First-principles data

| Compound | Space group | System | Theory | Remark | Result |
|---|---|---|---|---|---|
| PtGe | Pnma, no. 62 | on the lattice of NiGe | GGA-PBEsol | - | mean nearest-neighbour distance 2.386 angstrom; average of the 10 shortest interatomic distances from the Pt site 2.551 angstrom |
| ordered Sn₀.₂₅Si₀.₇₅ | Pmn2₁, no. 31 | +1.8% shear strain between [010] and [100] | r2SCAN meta-GGA | - | mean nearest-neighbour distance 2.404 angstrom; minimum distance from Si to its nearest neighbors 2.347 angstrom; maximum distance from Si to its first-shell neighbors 2.606 angstrom |
| BaCd₂CSe | P3m1, no. 156 | +2% biaxial strain in the (0001) plane, other dimensions held | GGA-PBE | - | mean nearest-neighbour distance 2.624 angstrom; minimum distance from Se to its nearest neighbors 2.883 angstrom; maximum distance from Se to its first-shell neighbors 2.883 angstrom |
| TaVS2Se2 | - | sheet, on the lattice of TaNbS2Se2 | GGA-PBEsol | - | mean nearest-neighbour distance 2.439 angstrom; z_max − z_min of the atomic positions 3.302 angstrom; average of the 6 shortest interatomic distances from the V site 2.430 angstrom |
| Al₃P₂As | P3m1, no. 156 | +1.12% shear strain between [11-20] and [1-100] | GGA-PBEsol | - | mean nearest-neighbour distance 2.381 angstrom; minimum distance from As to its nearest neighbors 2.421 angstrom; maximum distance from As to its first-shell neighbors 2.454 angstrom |
| HfZrSi2O8 | Pmmm | on the lattice of HfTiSi2O8 | r2SCAN meta-GGA | - | mean nearest-neighbour distance 1.844 angstrom; average of the 6 shortest interatomic distances from the Zr site 1.978 angstrom |
| YRu₃SnSi | P6̄m2, no. 187 | +3.6% biaxial strain in the (0001) plane, other dimensions held | GGA-PBE | - | mean nearest-neighbour distance 2.679 angstrom; minimum distance from Ru to its nearest neighbors 2.505 angstrom; maximum distance from Ru to its first-shell neighbors 3.150 angstrom |
| ScF₃ | P3̄m1, no. 164 | - | GGA-PBEsol | doubtful | mean nearest-neighbour distance 2.098 angstrom; unit-cell edge length a 3.695 angstrom; lattice constant c 4.030 angstrom; average of the 8 shortest interatomic distances from the Sc site 2.140 angstrom |
| MoSi₃C₄ | P3m1, no. 156 | +6.75% shear strain between [11-20] and [1-100] | r2SCAN meta-GGA | - | mean nearest-neighbour distance 1.885 angstrom; minimum distance from C to its nearest neighbors 1.865 angstrom; maximum distance from C to its first-shell neighbors 2.118 angstrom |
| HfSSe | P3m1, no. 156 | +4.5% shear strain between [1-100] and [0001] | PBE+D3(BJ) | - | mean nearest-neighbour distance 2.580 angstrom; minimum distance from S to its nearest neighbors 2.537 angstrom; maximum distance from S to its first-shell neighbors 2.540 angstrom |
| Ta3Mo2VC6 | Pm | -4.5% biaxial strain in the (100) plane, other dimensions held | GGA-PBE | - | mean nearest-neighbour distance 2.091 angstrom; minimum distance from C to its nearest neighbors 2.026 angstrom; maximum distance from C to its first-shell neighbors 2.279 angstrom |
| ordered Hf₀.₅Ti₀.₅O₂ | Pc, no. 7 | -2.4% biaxial strain in the (001) plane, other dimensions held | GGA-PBEsol | - | mean nearest-neighbour distance 1.887 angstrom; minimum distance from Hf to its nearest neighbors 2.015 angstrom; maximum distance from Hf to its first-shell neighbors 2.195 angstrom |
| Ti2S2Te | I41md | on the lattice of Ga2S2Te | GGA-PBE | - | mean nearest-neighbour distance 2.413 angstrom; average of the 4 shortest interatomic distances from the Ti site 2.435 angstrom |
| M'-YTaO₄ | P2/c, no. 13 | +1.6% uniaxial strain along [100], other dimensions held | GGA-PBE | - | mean nearest-neighbour distance 1.998 angstrom; minimum distance from O to its nearest neighbors 1.892 angstrom; maximum distance from O to its first-shell neighbors 2.009 angstrom |
| MoS₂ | - | 2D sheet | GGA-PBEsol | - | mean nearest-neighbour distance 2.391 angstrom; z_max − z_min of the atomic positions 3.119 angstrom; unit-cell edge length a 3.140 angstrom; average of the 3 shortest interatomic distances from the S site 2.391 angstrom |
| PbGe3O8 | Cmmm | on the lattice of PbSi3O8 | GGA-PBE | - | mean nearest-neighbour distance 1.852 angstrom; average of the 6 shortest interatomic distances from the Ge site 1.858 angstrom |
| In₂CH₂ | I4̄m2, no. 119 | on the lattice of Y2CH2 | r2SCAN meta-GGA | - | mean nearest-neighbour distance 2.245 angstrom; average of the 5 shortest interatomic distances from the In site 2.260 angstrom |
| P2TaNbO8 | I-4m2 | on the lattice of B2TaNbO8 | DFT-LDA | - | mean nearest-neighbour distance 1.573 angstrom; average of the 4 shortest interatomic distances from the P site 1.490 angstrom |
| TiPtSiGe | Pmc2₁, no. 26 | +4.5% biaxial strain in the (001) plane, other dimensions held | r2SCAN meta-GGA | - | mean nearest-neighbour distance 2.539 angstrom; minimum distance from Pt to its nearest neighbors 2.443 angstrom |
| AsGaAlP₃ | P3m1, no. 156 | on the lattice of InGaAlP3 | GGA-PBEsol | - | mean nearest-neighbour distance 2.395 angstrom; average of the 4 shortest interatomic distances from the As site 2.493 angstrom |
| FePtPdNi | Pmmm | -4.5% biaxial strain in the (010) plane, other dimensions held | GGA-PBEsol | - | mean nearest-neighbour distance 2.508 angstrom; minimum distance from Pt to its nearest neighbors 2.508 angstrom; maximum distance from Pt to its first-shell neighbors 2.625 angstrom |
| CaHfO3 | Pm-3m | on the lattice of CaTiO3 | GGA-PBEsol | - | mean nearest-neighbour distance 2.081 angstrom; average of the 6 shortest interatomic distances from the Hf site 1.922 angstrom |
| RuSi | P213 | on the lattice of NiSi | r2SCAN meta-GGA | - | mean nearest-neighbour distance 2.304 angstrom; average of the 7 shortest interatomic distances from the Ru site 2.394 angstrom |
| CdGeN₂ | R3m, no. 160 | +2% biaxial strain in the (0001) plane, other dimensions held | GGA-PBE | - | mean nearest-neighbour distance 1.966 angstrom; minimum distance from N to its nearest neighbors 1.783 angstrom; maximum distance from N to its first-shell neighbors 2.338 angstrom |